{"compound": "Al₂FeLi₃O₆", "space_group": "C2/m, monoclinic", "method": "r2SCAN", "net spin moment [μ_B/atom]": 0.00}
{"compound": "Mg2HgCdS4", "space_group": "Pmn21", "method": "r²SCAN+rVV10", "calculated bandgap [eV]": 2.12}
{"compound": "MAX-phase niobium gallium carbide", "system": "cobalt dissolved at low concentration", "method": "r2SCAN", "solution energy of Co [eV]": 0.96, "cobalt solution energy E_sol at saturation [eV]": 1.16, "Co impurity relaxation volume Ω_rel [Å^3]": 0.6}
{"compound": "Mn2Ge", "space_group": "Pnma", "method": "r2SCAN", "ρ_calc [g/cm^3]": 6.74, "decomposition energy ΔEd (compound minus competing phases) [meV/atom]": 13, "cohesive energy [eV/atom]": 3.61, "DOS at the Fermi level [per eV per atom]": 0.61}
{"compound": "RuTcHf₂ (110) surface", "space_group": "Fm-3m, cubic", "method": "the study of adsorption in HSE06+D4 (starting from r²SCAN's structures)", "adsorption energy of hydrogen from HSE06 with the D4 dispersion correction [eV]": -1.42}
{"compound": "N-phase sodium niobate", "expt.": "NaNbO3 (lueshite, Pbcm): density = 4.575 g/cm³ (X-ray density)", "method": "r2SCAN", "ρ_calc [g/cm^3]": 4.55, "decomposition energy ΔEd (compound minus competing phases) [meV/atom]": -51, "cohesive energy [eV/atom]": 5.94}
{"compound": "ordered Mg₀.₂₅Zn₀.₇₅Te (102) surface", "space_group": "I-42m, tetragonal", "method": "r²SCAN+rVV10", "surface energy per unit area [J m-2]": 0.44}
{"compound": "ZnCd₂Se₃", "space_group": "Cc, monoclinic", "method": "r2SCAN", "ρ_calc [g/cm^3]": 5.48, "decomposition energy ΔEd (compound minus competing phases) [meV/atom]": 6, "cohesive energy [eV/atom]": 2.65}
{"compound": "CdHg₄Dy₃", "space_group": "P4/mmm, tetragonal", "method": "r²SCAN+rVV10", "remark": "4f moments left out", "net spin moment [μ_B/atom]": 0.00}
{"compound": "GdZrNi2As2", "space_group": "P-3m1", "method": "r2SCAN", "net spin moment [μ_B/atom]": 1.22}
{"compound": "inverse spinel nickel ferrite", "space_group": "Imma, orthorhombic", "expt.": "NiFe2O4 (Fd-3m): formation enthalpy = -1084 kJ/mol (298 K)", "method": "r²SCAN+U", "heat of formation [eV/atom]": -1.60}
{"compound": "VTi₂O₄ (100) surface", "space_group": "Fdd2, orthorhombic", "method": "r2SCAN", "surface energy per unit area [J m-2]": 1.67}
{"compound": "ThSiO₄ (thorium silicate)", "space_group": "I4₁/amd, tetragonal", "method": "r2SCAN", "modulus of elasticity in shear [GPa]": 61, "Young's modulus E [GPa]": 164}
{"compound": "inverse spinel magnesium indium oxide", "space_group": "Imma, orthorhombic", "method": "the study of doping limits (r²SCAN, against HSE06's band edges)", "n-type doping limit (E_CBM − EF) [eV]": -0.69, "p-type doping limit above the VBM [eV]": 2.04}
{"compound": "CdNi₄Tb", "space_group": "F-43m, cubic", "method": "r2SCAN", "remark": "4f moments left out; the magnetic order is undecided", "net spin moment [μ_B/atom]": 0.11}
{"compound": "CuAu8", "space_group": "I4/mmm", "system": "(411) surface", "method": "r2SCAN", "surface energy per unit area [J m-2]": 0.97}